DFT results

PBEsol run on HfWO4 (space group P-421m) (remark: doubtful: it includes the strain energy of another functional's geometry) finished: formation enthalpy = -2.68 eV atom⁻¹
revPBE run on ordered Cd0.5Zn0.5O (space group P4/mmm) (remark: doubtful: it includes the strain energy of another functional's geometry) finished: formation enthalpy = -0.92 eV atom⁻¹
PBE run on ordered Hf0.75Zr0.25N (space group C2/m) finished: formation enthalpy = -1.76 eV atom⁻¹
PBEsol run on In2Al2PBi3 (space group Pmm2) finished: formation enthalpy = 0.01 eV atom⁻¹
PBEsol run on ZrGe2O6 (space group C222) finished: formation enthalpy = -2.13 eV atom⁻¹
SevenNet-l3i5 (machine-learned potential) run on ordered AlP0.25As0.75 (space group Pmm2) finished: formation enthalpy = -0.54 eV atom⁻¹
r²SCAN+D3(BJ) run on Al2BiLaO6 (space group P4/nbm) finished: formation enthalpy = -2.98 eV atom⁻¹
PBE run on Ti2Ni2N3F3 (space group R3) finished: formation enthalpy = -1.36 eV atom⁻¹
RPBE run on MnMgF4 (space group Cmmm) finished: formation enthalpy = -3.16 eV atom⁻¹
PET-OMat-S (machine-learned potential) run on Zr6BSnSi (space group P-62m) finished: formation enthalpy = -0.53 eV atom⁻¹
SevenNet-0 (machine-learned potential) run on Zn2Be2S3Se (space group P3m1) finished: formation enthalpy = -0.84 eV atom⁻¹
r²SCAN+rVV10 run on Mg2NaAs2 (space group R-3m) finished: formation enthalpy = -0.47 eV atom⁻¹
rev-vdW-DF2 run on NiPb2N2 (space group I4/mmm) finished: formation enthalpy = 0.54 eV atom⁻¹
PET-OMat-S (machine-learned potential) run on TiSnSe4 (space group P-3m1) (remark: doubtful: it includes the strain energy of another functional's geometry) finished: formation enthalpy = -0.68 eV atom⁻¹
PBE run on full-Heusler Mn2VSi (remark: doubtful: it includes the strain energy of another functional's geometry) finished: formation enthalpy = -0.52 eV atom⁻¹
PBE run on Fe16Er6Ge7 (space group Fm-3m) finished: formation enthalpy = -0.28 eV atom⁻¹
PBEsol run on La2GeSiO7 (space group Cm) finished: formation enthalpy = -2.95 eV atom⁻¹
PBE run on AlLuLa2O6 (space group P4/mmm) finished: formation enthalpy = -3.09 eV atom⁻¹
rev-vdW-DF2 run on GeSi7C4 (space group P3m1) finished: formation enthalpy = 0.16 eV atom⁻¹
PBEsol run on ordered W0.5Mo0.5Rh3 (space group P-6m2) finished: formation enthalpy = -0.29 eV atom⁻¹
PBE run on WSnS3Se (space group P3m1) (remark: doubtful: it includes the strain energy of another functional's geometry) finished: formation enthalpy = -0.28 eV atom⁻¹
PBEsol+D3(BJ) run on CdHgSeTe (space group Pmm2) finished: formation enthalpy = -0.21 eV atom⁻¹
PET-MAD-S 1.6+D3(BJ) (machine-learned potential) run on Cd3S2Se (space group P3m1) finished: formation enthalpy = -0.81 eV atom⁻¹
PBEsol run on GaIn3As3P (space group Amm2) finished: formation enthalpy = -0.22 eV atom⁻¹
PBE run on GaFe2As (space group P21) (remark: doubtful: it includes the strain energy of another functional's geometry) finished: formation enthalpy = -0.01 eV atom⁻¹
SevenNet-0 (machine-learned potential) run on AuBO2 (space group P3m1) finished: formation enthalpy = -0.99 eV atom⁻¹
PBE run on Ti2CoZnCa6O12 (space group R32) (remark: doubtful: it includes the strain energy of another functional's geometry) finished: formation enthalpy = -2.84 eV atom⁻¹
r²SCAN run on Co4Fe4CN (space group P4/mmm) (remark: doubtful: it includes the strain energy of another functional's geometry) finished: formation enthalpy = 0.11 eV atom⁻¹
revPBE run on TaO2 (tantalum(IV) oxide) (space group Pa-3) (remark: doubtful: it includes the strain energy of another functional's geometry) finished: formation enthalpy = -2.12 eV atom⁻¹
r²SCAN run on TaVO5 (space group Pmn21) (remark: doubtful: it includes the strain energy of another functional's geometry) finished: formation enthalpy = -2.76 eV atom⁻¹
PBE run on NiZr2P2 (space group P63/mmc) finished: formation enthalpy = -1.32 eV atom⁻¹
MACE-MPA-0 (machine-learned potential) run on TiHfS2Se2, sheet finished: formation enthalpy = -1.33 eV atom⁻¹